Computed values

Compound, Space group, Case, Method, Remark, Result
diamond cubic Si, Fd-3m, "Te on Si's site, in its lowest form at each charge", DFT (r2SCAN), -, "relaxation volume (charge +2, Fermi level at the valence band top) 14.0 Å³; relaxation volume (charge +2, Fermi level at the conduction band bottom) 8.3 Å³; slope of the formation energy with tensile biaxial strain in the (001) plane (charge +2, Fermi level at the valence band top) -107 meV/%; slope of the formation energy with tensile strain under uniaxial stress along [110] (charge +2, Fermi level at the valence band top) -50 meV/%"
reaction Rh(C2H4)2(Cp)* + O* → Rh(cyclo[CCHCHCHCH])(C2H4)2* + OH* on Rh(111) precovered with 10.2 O per nm², -, surface cell area 1.57 nm², harmonic transition-state theory on RPBE//rev-vdW-DF2, "includes a transfer of charge that depends on the cell, and is probably overstated; may be too fast, as any rise to the separated fragments isn't counted", "log10 of the forward rate constant in s⁻¹ (200 °C, per site at unit coverages) 1.7; log10 of the forward rate constant in s⁻¹ (300 °C, per site at unit coverages) 3.6; log10 of the forward rate constant in s⁻¹ (400 °C, per site at unit coverages) 5.0"